DFT results

bare C54-TiSi2(001), surface Ti atom (bonded to 8 Si, and to N of the adsorbate; 0.1 Å above the adsorbate-free surface's top heavy atom; one of 2 alike) beside intact adsorbed Hf(NMe2)4, coverage 0.64 per nm²
functional: r²SCAN+rVV10
remark: the thin slab distorts; the surface is metastable, as it has a lower form
length of the shortest titanium–silicon bond: 2.64 Å
maximum Ti–Si bond length: 2.93 Å
titanium–nitrogen bond distance to the adsorbate: 2.11 Å